DFT results

Compound	Space group	Case	Method	Remark	Result
orthorhombic Nb3 Si8 W1	Immm	neutral niobium vacancy (site 1 of 2), periodic cell with 36 atoms	DFT (LDA)	-	density of states within about 0.4 eV of the Fermi level 0.380 states/eV per atom
tetragonal LaC2	I4/mmm	nitrogen-for-carbon substitution, 1 of 16 replaced	DFT-PBEsol	-	density of states within about 0.4 eV of the Fermi level 0.331 states/eV per atom
trigonal Hf1 Ta1 Te4	P-3m1	neutral hafnium vacancy, periodic cell with 24 atoms	DFT (LDA)	-	density of states within about 0.4 eV of the Fermi level 0.629 states/eV per atom
monoclinic Ge4 Pd3 Pt1	Pm	-	DFT-PBEsol	-	density of states within about 0.4 eV of the Fermi level 0.270 states/eV per atom; energy of mixing from PtGe and PdGe in the Pnma structure -6.701 meV/atom
tetragonal In1 Li1 O1	P4/mmm	cobalt-for-lithium substitution, dopant: Co, 25%	DFT-r2SCAN	doubtful	density of states within about 0.4 eV of the Fermi level 0.315 states/eV per atom; spin polarisation near the Fermi level -49.72 %
rhombohedral ordered GaAs0.5Sb0.5	R3m	silicon-for-antimony substitution (site 2 of 2), 1 of 8 replaced	DFT-PBEsol	-	density of states within about 0.4 eV of the Fermi level 0.118 states/eV per atom
trigonal ordered Ge2.5Si0.5C	P3m1	gallium-for-germanium substitution (next to 3 Ge and 1 Si), 1 of 20 replaced	PBE+D3(BJ)	-	density of states within about 0.4 eV of the Fermi level 0.149 states/eV per atom
hexagonal Ag1 Al2 Cu1	P-6m2	indium-for-silver substitution, dopant: In, 11.1%	DFT-PBE	-	density of states within about 0.4 eV of the Fermi level 0.316 states/eV per atom
rhombohedral Bi1 O3 Ru1	R3c	tin-for-bismuth substitution, 1 of 6 replaced	DFT-PBE	doubtful	density of states within about 0.4 eV of the Fermi level 0.519 states/eV per atom
orthorhombic ordered Si6Sn0.5Ge0.5C5	Amm2	-	DFT-PBE	-	density of states within about 0.4 eV of the Fermi level 0.066 states/eV per atom
Al2Cu	P-3m1	-	LAK	-	density of states within about 0.4 eV of the Fermi level 0.244 states/eV per atom
trigonal ordered W0.25Mo0.75N	P-3m1	-	DFT-r2SCAN	-	density of states within about 0.4 eV of the Fermi level 0.362 states/eV per atom
monoclinic Al3 Ir1 Rh2	C2/m	cadmium-for-aluminum substitution (next to 2 Ir and 6 Rh), 1 of 12 replaced	DFT-PBE	doubtful	density of states within about 0.4 eV of the Fermi level 0.226 states/eV per atom
trigonal C1 N1 Ta2	P3m1	-	r2SCAN+D3(BJ)	-	density of states within about 0.4 eV of the Fermi level 0.492 states/eV per atom
trigonal Co1 Fe3 Ni2	P3m1	platinum-for-nickel substitution (next to 2 Co, 9 Fe and 3 Ni), dopant: Pt, 16.7%	DFT-PBEsol	-	density of states within about 0.4 eV of the Fermi level 0.942 states/eV per atom; spin polarisation near the Fermi level -48.88 %; net spin moment of the cell 32.12 μB; largest spin moment on one atom 2.660 μB
tetragonal Al5 Mn2	P4/mbm	zinc-for-manganese substitution, dopant: Zn, 25%	MS2	-	density of states within about 0.4 eV of the Fermi level 0.397 states/eV per atom; spin polarisation near the Fermi level -16.19 %; net spin moment of the cell 5.825 μB; largest spin moment on one atom 2.380 μB